When the CH3C(O)CHCO adsorbate on Cu(111) is calculated with detailed balance with unit sticking on r²SCAN+rVV10//rev-vdW-DF2 (remark: the same calculation in rev-vdW-DF2 missed its lab check on binding energies), the log₁₀ of the desorption rate coefficient in s⁻¹ at 200 °C is 3.9, the log₁₀ of the desorption rate coefficient in s⁻¹ at 300 °C is 6.4 and the log₁₀ of the desorption rate coefficient in s⁻¹ at 400 °C is 8.1.

When the gas-phase reaction TeMeEt → TeMe + Et is calculated with a collision-limit estimate on r²SCAN-D4//PBE0-D3(BJ) (remark: not checked against measurements; spin-orbit coupling is treated only roughly), the maximum possible log10 k∞ at 200 °C, k∞ in s⁻¹ is -2.3, the maximum possible log10 k∞ at 300 °C, k∞ in s⁻¹ is 1.4 and the maximum possible log10 k∞ at 400 °C, k∞ in s⁻¹ is 3.9.

We ran ωB97M-V/SMD//B3LYP-D4 on aqueous Ga-P scission with HF as the etching species (Ga(OH)2(H2O)-PH2 cluster for GaP) (2 further explicit waters, etchant at 1 mol/L, a path on which the metal first binds the new group) (remark: this method missed its lab check; includes the metal's uptake of water; the metal may hold too few waters) and found that its relative electronic energy of the product complex (separated reactants set to zero) is -71.5 kJ/mol.

When Cl bound to the Cu vacancy in copper dialuminide (I4/mcm) (Cl next to 4 Al and 2 Cu, one Al atom moved from its own site to a site of Cu) is calculated with DFT-r2SCAN, the minimum Cl-Al distance is 2.37 Å, the minimum Cl-Cu distance is 2.86 Å and the off-centre distance of chlorine from the closest ideal aluminum site (vacated) is 1.33 Å.